Calculated properties

formula  system  theory  remark  net spin on the atom (in its Voronoi cell) [electrons]
diamond cubic Si  Au_Si–N_Si center, charge 0, spin 1, about C3v symmetry, nucleus: Si with 4 Si at 2.35 to 2.36 Å, 5.92 Å from the atom with the most spin, mean of 6 alike  r2SCAN on HSE06 geometries  the ground state is unsure  0.035